DFT results

According to DFT-HSE06, LiCaBi in Pnma has a theoretical minimum direct band gap of 1.08 eV, a D_calc of 5.45 g cm⁻³ and a ΔE vs. competing phases of -90 meV atom⁻¹.
According to HSEsol, CsICl2 in R-3m has a theoretical minimum direct band gap of 3.73 eV, a theoretical SOC-corrected band gap of 3.28 eV, a D_calc of 3.98 g cm⁻³ and a ΔE vs. competing phases of -41 meV atom⁻¹. In the lab, CsICl2 (R-3m) shows a density of 3.86 g/cm³.